Calculated properties

When Au₂PdLa₆ [P2₁/c] is calculated with r²SCAN, the number of electrons in occupied 5d states per La atom is 2.2, the occupied La 5d band centre relative to EF is -1.44 eV, the number of electrons in occupied 4f states per La atom is 0.1, the occupied La 4f band centre relative to EF is -1.62 eV, the number of electrons in occupied 4d states per Pd atom is 9.1 and the occupied Pd 4d band centre relative to EF is -3.95 eV.

When AgIn3Sn [Fmmm] is calculated with r²SCAN, the number of electrons in occupied 4d states per Ag atom is 9.8, the occupied Ag 4d band centre relative to EF is -5.47 eV, the number of electrons in occupied 5s states per In atom is 1.3, the occupied In 5s band centre relative to EF is -4.98 eV, the number of electrons in occupied 5p states per In atom is 1.9 and the occupied In 5p band centre relative to EF is -3.48 eV.